DFT results

Crystal & Symmetry & Case & Functional & Remark & Share of the equilibrium shape on {001} [%] \\
\hline
Hf8Zr2NiSb5 & I422 & - & r²SCAN & - & 0.5 \\
Rh2Li2C & P4/mmm & - & r²SCAN+rVV10 & - & 33.9 \\
K3Nb(O2)4 (potassium tetraperoxoniobate) & I-42m & - & r²SCAN & - & 8 \\
Al8Cu4Th & I4/mmm & - & r²SCAN+rVV10 & - & 1.6 \\
Fe2Sr3O4Cl2 & I4/mmm & - & r²SCAN & - & 71.1 \\
TaSe4 & P4/mcc & - & r²SCAN+rVV10 & - & 0.0 \\
CdSiP2 & P-4m2 & face: (0 0 1) & r²SCAN+rVV10 & - & 2 \\
khatyrkite (copper dialuminide) & - & - & r²SCAN & - & 0.0 \\
GaZn2LiSe4 & I-42m & - & r²SCAN+rVV10 & - & 2 \\
Sc2La2O & P4/mmm & - & r²SCAN & - & 12.3 \\
SnIn2MgAs4 & I-42m & - & r²SCAN+rVV10 & - & 0.9 \\
ZnMgSe2 & P-4m2 & - & r²SCAN+rVV10 & - & 4 \\
GaZn2CuTe4 & I-42m & - & r²SCAN+rVV10 & - & 2.3 \\
La3Si2 & P4/mbm & - & r²SCAN & - & 4.4 \\
BeCu2GeSe4 & I-42m & - & r²SCAN+rVV10 & - & 7.2 \\
Sm2Au2Hg & P4/mbm & - & r²SCAN+rVV10 & - & 2 \\
Ba3U2N6 & I4/mmm & - & r²SCAN & with most of the surface rearranged & 14.8 \\
Cu3SiSe4 & I-42m & - & r²SCAN+rVV10 & - & 8.8 \\
Ga2Cu2Sm & P4/nmm & - & r²SCAN & - & 1.2 \\
chalcopyrite ZnSnP2 & I-42d & - & r²SCAN+rVV10 & - & 5.7 \\
HgAu2Ca2 & P4/mbm & - & r²SCAN+rVV10 & - & 1 \\
Sn4IrLi & I4/mcm & - & r²SCAN+rVV10 & - & 11.1 \\
Sc4ZrN4 & I4/m & - & r²SCAN & - & 32.5 \\
Sn4TcLi & I4/mcm & - & r²SCAN+rVV10 & - & 13.4 \\